Computed values

In substituting for Se in MgSe2O5 in Pbcn (1 in 8) was studied in DFT (LDA) (remark: doubtful: it includes the strain energy of another functional's geometry), where its substitution energy E_sub equals 0.7 eV. Within DFT (PBEsol), As incorporated on the Te sublattice in zinc-blende TeZn (1-in-16 replacement) (remark: doubtful) is found to have a substitution energy E_sub of 1.1 eV. Cl incorporated on the O sublattice in thenardite (Na2O4S) in Fddd (1-in-16 replacement) was studied in SevenNet-0 (machine-learned potential) (remark: doubtful: it relaxed to a cell whose proportions differ from the given one's by over 8%), where its substitution energy E_sub equals 2.4 eV. Ga incorporated on the Ge sublattice in chalcopyrite As2CdGe in I-42d (1-in-8 replacement) was studied in DFT (PBEsol), where its substitution energy E_sub equals 0.0 eV.